First-principles data

- perovskite BaTiO₃:Ga,Nb (1 Ga_Ti + 1 Nb_Ti per 8 f.u.), lowest-energy configuration found, relaxed at zero stress, space group Cm, pseudocubic axes a ≤ b ≤ c, single domain, clamped, 0 K: LDA (remark: the same calculation in r2SCAN+rVV10 missed its lab check; the cell is polar, so this may be a frozen ferroelectric's response) static relative permittivity εr (lowest principal value) 56.2, intermediate principal value of the static permittivity tensor 100, largest principal static dielectric constant 109
- perovskite SrTiO3 with 1 Al for Ti and 1 Ta for Ti in 8 formula units, lowest arrangement found, stress-free, space group Pm, pseudocubic axes a ≤ b ≤ c, single domain at 0 K and fixed strain: PBEsol (remark: the same calculation in r2SCAN+rVV10 missed its lab check; a very soft mode makes the permittivity uncertain along one axis; functionals disagree over twofold along one direction; the cell is polar, so this may be a frozen ferroelectric's response; omits the quantum motion that keeps real SrTiO3 non-polar) static relative permittivity εr (lowest principal value) 90.4, intermediate principal value of the static permittivity tensor 103, largest principal static dielectric constant 490
- La/W co-substituted anatase TiO₂ with 2 La and 1 W on the Ti sublattice per 8 f.u., stress-free P1 cell, most stable atomic arrangement found, axes from the ideal anatase lattice (a ≤ b), evaluated for a single domain at 0 K with strain clamped: LDA (remark: the same calculation in r2SCAN+rVV10 missed its lab check; the anatase cell is probably only metastable; the anatase cell is partly reconstructed) static relative permittivity εr (lowest principal value) 16.0, intermediate principal value of the static permittivity tensor 28.1, largest principal static dielectric constant 41.0
- rutile TiO2 with 2 Al for Ti and 1 O vacancy in 16 formula units, lowest arrangement found, (001) film at 0% biaxial strain, space group Cm, the ideal rutile cell's axes a ≤ b, single domain at 0 K and fixed strain: PBEsol (remark: the same calculation in r2SCAN+rVV10 missed its lab check; functionals disagree over twofold along one direction; functionals disagree on whether it's polar; the cell is polar, so this may be a frozen ferroelectric's response; undoped rutile TiO2 comes out much too soft) static relative permittivity εr (lowest principal value) 71.2, intermediate principal value of the static permittivity tensor 152, largest principal static dielectric constant 284